Calculated properties

1. N(CH₃)₂ on CsCl-type RuSi(110) with mixed Ru/Si termination, 0.97 nm² cell: rev-vdW-DF2 (remark: not checked against measurements) adlayer energy of formation normalized per adsorbate, 1.0 adsorbates per nm², reference gases CH₄, NH₃ and H₂ 1.49 eV, adlayer energy of formation normalized per adsorbate, 2.1 adsorbates per nm², reference gases CH₄, NH₃ and H₂ 1.45 eV, adlayer energy of formation normalized per adsorbate, 3.1 adsorbates per nm², reference gases CH₄, NH₃ and H₂ 1.54 eV, adlayer energy of formation normalized per adsorbate, 4.1 adsorbates per nm², reference gases CH₄, NH₃ and H₂ 1.53 eV, adlayer energy of formation normalized per adsorbate, 5.1 adsorbates per nm², reference gases CH₄, NH₃ and H₂ 1.75 eV